Calculated properties

rVV10 gives WMo in Cmmm an electronic DOS in a window of about ±0.2 eV centered on the Fermi energy of 0.537 states/eV per atom and an average Fermi velocity of 7.429 10⁵ m/s.
DFT-PBE gives orthorhombic Al3PAsBi in Imm2 (remark: doubtful: it includes the strain energy of another functional's geometry) a heat of formation of -0.28 eV per atom.
DFT (r2SCAN) gives γ′-Ni4N (+1% biaxial strain in the (110) plane) an electronic DOS in a window of about ±0.2 eV centered on the Fermi energy of 1.286 states/eV per atom, a spin polarization around the Fermi energy of -65.70 % and a maximum local spin moment of 0.771 Bohr magnetons.
LDA (VWN) gives orthorhombic Cd5ZnP2BiAs in Amm2 an electronic DOS in a window of about ±0.2 eV centered on the Fermi energy of 0.111 states/eV per atom.
HSE06@PBE predicts that tetragonal Sr2HfSnO6 in P4/mmm has a calculated min. direct gap of 4.828 eV.
r2SCAN+rVV10 predicts that monoclinic Rb4Pd3Ni3S8 in C2 (+1% biaxial strain in the (001) plane) has an atomic volume of 23.2 Å³/atom.
DFT (LDA) gives monoclinic NbMo3S3Se2Te3 in Pm (+2.25% uniaxial strain along [100], other dimensions held) (remark: doubtful) an electronic DOS in a window of about ±0.4 eV centered on the Fermi energy of 0.285 states/eV per atom.
DFT-PBEsol gives trigonal Ta2Nb3VN6 in P3m1 (+2% uniaxial strain along [1-100]) an energy relative to the unstrained structure of 6.412 meV per atom and a uniaxial normal stress (compression negative) of 10.39 GPa.